Task: estimate the HSE06 result for an Al substitutional on Si (Al_{Si}) in Si2CN4 (No. 41).
Answer: shortest Al–N bond length, q = +1 1.80 Å, displacement of Al from the lattice site in charge state +1 0.05 Å, shortest Al–N bond length, q = 0 1.80 Å, displacement of Al from the lattice site in charge state 0 0.03 Å, shortest Al–N bond length, q = -1 1.80 Å and displacement of Al from the lattice site in charge state -1 0.07 Å